clean m-HfO2(-111), surface O atom (bonded to 3 Hf, and to Ta of the adsorbate; 0.3 Å below the adsorbate-free surface's top heavy atom) beside the adsorbed product of the step Ta(NMe2)5 → Ta(NMe2)4* + NMe2*, 0.76 nm⁻² coverage
functional: r2SCAN on r2SCAN+rVV10 geometries
remark: the product may have lower forms
Bader charge of O (ground state): -1.37 e
Bader charge of O (with the core hole, counting its charge): -0.84 e